Simulation summary

Task: estimate the r²SCAN result for vacancy-assisted Re migration in hafnium in #194 (occupying the Hf lattice site, associated with a missing Hf atom).
Answer: magnetic moment of Re (at the transition state) 0 μB, relaxation volume (at the transition state) -18.1 Å³ and shortest Re-Hf distance (at the transition state) 2.50 Å